Calculated properties

## Zr₃IrCo₂ (space group P3̄m1)
PBEsol results
theoretical band gap: 0.00 eV

## LaAs₂O₄I (space group P4/mmm)
r2SCAN results
theoretical band gap: 0.00 eV